First-principles data

With DFT (LDA), we obtain for ordered Hf0.5Zr0.5Cl4 in P2, #3 a volume of 24.8 Å³/atom. With DFT-PBEsol, we obtain for ordered PdSi0.75Ge0.25 in Pm, #6 a mean distance from Si to its 8 nearest neighbours of 2.580 Å and a mean distance from Ge to its 8 nearest neighbours of 2.618 Å. Calculations on Pb4SnSe5 in R-3m, #166 with DFT-PBE yield a calculated band gap of 0.23 eV. With DFT-r2SCAN, we obtain for Hf3ZrN4 in Pm-3m a density of states within about 0.4 eV of the Fermi level of 0.305 states/eV per atom, a shear modulus (Hill average) of 165.9 GPa, a Young's modulus (Hill average) of 416.8 GPa, an energy of mixing from HfN and ZrN in the Fm-3m structure of 3.380 meV/atom, a Poisson's ratio (Hill average) of 0.256 and a longitudinal speed of sound in a polycrystal of 6.442 km/s. With DFT-PBE, we obtain for a neutral O vacancy (3-fold site) in BaCaTi2O6 in Amm2 (30-atom cell) (remark: doubtful: the moment doesn't fit the electron count, so bands are partly filled on this k-mesh) a net spin moment of the cell of 1.718 μB and a largest spin moment on one atom of 0.348 μB. Calculations on B2NP in P3m1, #156 with PET-OMAD-S (machine-learned potential) yield a volume of 8.7 Å³/atom. With DFT-PBEsol, we obtain for the (1 0 0) surface of Ga3PAs2 in Imm2, #44 (7.9 Å film) an ionization potential of 5.08 eV. Calculations on Hg substituting for In (next to 3 P and 1 Sb) in In2PSb in P3m1 (1 in 18) with DFT-PBEsol yield a lattice constant a of 4.341 Å, a lattice constant c of 7.267 Å, a mean distance from the doped site to its 4 nearest neighbours of 2.651 Å and a change in volume per atom of -0.588 %. Calculations on the (0 1 0) surface of ScMnAu4 in C2/m, #12 (5.4 Å film) with DFT-PBE yield a magnetic moment of 0.79 μB/atom. Calculations on the (100) surface of GeSiO4 in Cmmm (9.2 Å film) with DFT-PBE yield a surface energy of 1.08 J/m2. With DFT-PBEsol, we obtain for TiNiSi2 in Pmmn, #59 a density of states within about 0.2 eV of the Fermi level of 0.342 states/eV per atom. Calculations on the (0 0 1) surface of α-cristobalite-like CO2 (12.7 Å film) with DFT (LDA) yield a calculated band gap of 5.50 eV. With DFT-PBEsol, we obtain for ordered Hg0.5Zn0.5Se in P6_3mc, #186 a lowest optical phonon at the zone centre (negative if imaginary) of 21.61 cm⁻¹. Calculations on the (11-20) surface of NbMoN2 in P-6m2, #187 (5.8 Å film) with DFT-r2SCAN yield a surface energy of 2.42 J/m2. With r²SCAN+D3(BJ)-ATM, we obtain for In substituting for Zn in MgZnSe2 in P3m1 (1 in 9) (remark: doubtful: the moment doesn't fit the electron count, so bands are partly filled on this k-mesh) a net spin moment of the cell of 0.500 μB and a largest spin moment on one atom of 0.107 μB. Calculations on the (100) surface of Co2HfSi2 in I4/mmm (5.5 Å film) with DFT-PBE yield a work function of 4.54 eV. With MACE-MPA-0 (machine-learned potential), we obtain for the (0 1 0) surface of PtNiGeSi in Pmc2_1, #26 (17.7 Å film) a surface energy of 1.45 J/m2. Calculations on C substituting for N (next to 6 Hf) in Hf2Ti3N5 in R-3m (6.67% C) with optB86b-vdW yield a density of states within about 0.4 eV of the Fermi level of 0.389 states/eV per atom. With DFT-PBE, we obtain for the (1 1 0) surface of VCoCuAl in P4mm, #99 (7.8 Å film) a density of states within about 0.2 eV of the Fermi level of 0.830 states/eV per atom, a spin polarisation near the Fermi level of -1.06 % and a largest spin moment on one atom of 0.063 μB. Calculations on Ir2NiSi6 in I4/mmm, #139 with vdW-DF-cx yield a density of states within about 0.2 eV of the Fermi level of 0.266 states/eV per atom. With PBE+D3(BJ), we obtain for In substituting for W (site 1 of 4) in W4SSe7 in P3m1 (1 in 12) a substitution energy of 4.05 eV. Calculations on the (10-11) surface of NiAl4 in R-3m (4.9 Å film) with DFT (LDA) yield a density of states within about 0.2 eV of the Fermi level of 0.500 states/eV per atom. Calculations on LuTiN2 in P4/mmm, #123 with DFT-PBE yield a volume of 11.5 Å³/atom. Calculations on the (0 1 0) surface of beta-ZrSi (14.9 Å film) with WC yield a density of states within about 0.2 eV of the Fermi level of 0.688 states/eV per atom.